Computed values

At the r²SCAN level, Ta4Nb3 (#166) shows a 5d orbital population per Ta atom (occupied states) of 4.0, a band center ε_5d − EF of occupied Ta states of -1.67 eV, a 4d orbital population per Nb atom (occupied states) of 4.3 and a band center ε_4d − EF of occupied Nb states of -1.68 eV. At the r²SCAN level, Tl2PbMnO6 (#146) shows a 6s orbital population per Tl atom (occupied states) of 0.8, a barycentre of the filled part of the Tl 6s band referenced to the valence band edge Ev of -6.02 eV, a 6p orbital population per Tl atom (occupied states) of 0.7, a barycentre of the filled part of the Tl 6p band referenced to the valence band edge Ev of -3.93 eV, a 6s orbital population per Pb atom (occupied states) of 1.7 and a barycentre of the filled part of the Pb 6s band referenced to the valence band edge Ev of -5.83 eV. According to r²SCAN, SrPt4Zn8 (I4/mmm) has a 5d orbital population per Pt atom (occupied states) of 9.3, a band center ε_5d − EF of occupied Pt states of -3.67 eV, a 3d orbital population per Zn atom (occupied states) of 10 and a band center ε_3d − EF of occupied Zn states of -7.60 eV. At the r²SCAN level, AgTiO(PO4) (#15) shows a 4d orbital population per Ag atom (occupied states) of 9.9, a barycentre of the filled part of the Ag 4d band referenced to the valence band edge Ev of -1.19 eV, a 3d orbital population per Ti atom (occupied states) of 1.9, a barycentre of the filled part of the Ti 3d band referenced to the valence band edge Ev of -4.46 eV, a 3p orbital population per P atom (occupied states) of 1.0 and a barycentre of the filled part of the P 3p band referenced to the valence band edge Ev of -6.54 eV. At the r²SCAN level, CrIr3 (#221) shows a 3d orbital population per Cr atom (occupied states) of 5.0, a band center ε_3d − EF of occupied Cr states of -2.45 eV, a 5d orbital population per Ir atom (occupied states) of 7.8 and a band center ε_5d − EF of occupied Ir states of -3.73 eV. At the r²SCAN level, Sr2Zn3Al (Cm) shows a 3d orbital population per Zn atom (occupied states) of 10, a band center ε_3d − EF of occupied Zn states of -7.25 eV, a 3p orbital population per Al atom (occupied states) of 3.5 and a band center ε_3p − EF of occupied Al states of -1.73 eV. At the r²SCAN level, MoMnRh6 (#123) shows a 4d orbital population per Mo atom (occupied states) of 5.0, a band center ε_4d − EF of occupied Mo states of -3.25 eV, a 3d orbital population per Mn atom (occupied states) of 5.5, a band center ε_3d − EF of occupied Mn states of -2.90 eV, a 4d orbital population per Rh atom (occupied states) of 8.2 and a band center ε_4d − EF of occupied Rh states of -2.98 eV. At the r²SCAN level, Ca2PtGa12 (#123) shows a 5d orbital population per Pt atom (occupied states) of 8.9, a band center ε_5d − EF of occupied Pt states of -4.17 eV, a 4s orbital population per Ga atom (occupied states) of 1.1, a band center ε_4s − EF of occupied Ga states of -6.77 eV, a 4p orbital population per Ga atom (occupied states) of 2.2 and a band center ε_4p − EF of occupied Ga states of -3.64 eV. At the r²SCAN level, GdRuGa3 (#221) shows a 4s orbital population per Ga atom (occupied states) of 1.0, a band center ε_4s − EF of occupied Ga states of -6.53 eV, a 4p orbital population per Ga atom (occupied states) of 2.0 and a band center ε_4p − EF of occupied Ga states of -3.13 eV. At the r2SCAN+U level, MgNiGa4O8 (#160) shows a 3d orbital population per Ni atom (occupied states) of 8.2, a barycentre of the filled part of the Ni 3d band referenced to the valence band edge Ev of -2.21 eV, a 4s orbital population per Ga atom (occupied states) of 0.5, a barycentre of the filled part of the Ga 4s band referenced to the valence band edge Ev of -6.29 eV, a 4p orbital population per Ga atom (occupied states) of 0.7 and a barycentre of the filled part of the Ga 4p band referenced to the valence band edge Ev of -4.30 eV. At the r²SCAN level, Am2Zr2O7 (#227) shows a 6d orbital population per Am atom (occupied states) of 1.1, a barycentre of the filled part of the Am 6d band referenced to the valence band edge Ev of -4.75 eV, a 5f orbital population per Am atom (occupied states) of 6.3, a barycentre of the filled part of the Am 5f band referenced to the valence band edge Ev of -0.92 eV, a 4d orbital population per Zr atom (occupied states) of 1.7 and a barycentre of the filled part of the Zr 4d band referenced to the valence band edge Ev of -5.08 eV. According to r²SCAN, Cu2MgCr4S8 (#166) has a 3d orbital population per Cu atom (occupied states) of 9.7, a barycentre of the filled part of the Cu 3d band referenced to the valence band edge Ev of -2.05 eV, a 3d orbital population per Cr atom (occupied states) of 4.7, a barycentre of the filled part of the Cr 3d band referenced to the valence band edge Ev of -2.54 eV, a 3p orbital population per S atom (occupied states) of 4.8 and a barycentre of the filled part of the S 3p band referenced to the valence band edge Ev of -3.65 eV. According to r²SCAN, BaSrGaGe (Amm2) has a 4s orbital population per Ge atom (occupied states) of 1.5, a band center ε_4s − EF of occupied Ge states of -7.76 eV, a 4p orbital population per Ge atom (occupied states) of 3.6 and a band center ε_4p − EF of occupied Ge states of -1.60 eV. At the r²SCAN level, CaWB3 (#11) shows a 5d orbital population per W atom (occupied states) of 4.9, a band center ε_5d − EF of occupied W states of -3.42 eV, a 2p orbital population per B atom (occupied states) of 2.6 and a band center ε_2p − EF of occupied B states of -4.64 eV. According to r²SCAN, LaTiPO (P4/nmm) has a 3p orbital population per P atom (occupied states) of 4.0, a band center ε_3p − EF of occupied P states of -3.38 eV, a 2p orbital population per O atom (occupied states) of 4.7 and a band center ε_2p − EF of occupied O states of -4.43 eV. At the r²SCAN level, Ti3Cr2Ga6 (#59) shows a 4p orbital population per Ga atom (occupied states) of 2.3 and a band center ε_4p − EF of occupied Ga states of -3.46 eV.